DFT results

Q: What does SevenNet-l3i5 (machine-learned potential) give for IrPtSi (space group F-43m)?
A: The ΔHf is -0.6 eV per atom.

Task: estimate the DFT (PBE) result for Hg₅CdSe₆ (space group Pm).
Answer: ΔHf -0.3 eV per atom

Task: estimate the r2SCAN meta-GGA result for Ru₂WTi (space group P4/mmm).
Answer: ΔHf -0.3 eV per atom

Q: What does DFT (PBE) give for NbTaC (space group P3m1)?
A: The ΔHf is -0.6 eV per atom.

Q: What does SevenNet-l3i5 (machine-learned potential) give for ordered Ge₀.₁Si₀.₉ (space group I-4m2)?
A: The ΔHf is 0.0 eV per atom.

Task: estimate the DFT (PBEsol) result for SnGeSiO₆ (space group P2) (remark: doubtful: it includes the strain energy of another functional's geometry).
Answer: ΔHf -1.9 eV per atom

Q: What does WC give for TaNbBi2 (space group Imm2)?
A: The ΔHf is 0.4 eV per atom.

Q: What does DFT (PBE) give for MoWFe2Ga4Ge4 (space group I-42m) (remark: doubtful: it includes the strain energy of another functional's geometry)?
A: The ΔHf is 0.0 eV per atom.

Task: estimate the r2SCAN meta-GGA result for ZrHf2Nb (space group Pmm2).
Answer: ΔHf 0.1 eV per atom

Task: estimate the PET-MAD-S 1.6 (machine-learned potential) result for Cd₃AsP (space group Cmme).
Answer: ΔHf 0.0 eV per atom

Q: What does DFT-LDA give for NiCo2S4 (space group C2/m) (remark: doubtful: it includes the strain energy of another functional's geometry)?
A: The ΔHf is -0.6 eV per atom.

Q: What does MACE-MPA-0 (machine-learned potential) give for ordered Cd₀.₅Zn₀.₅O (space group R3m)?
A: The ΔHf is -1.3 eV per atom.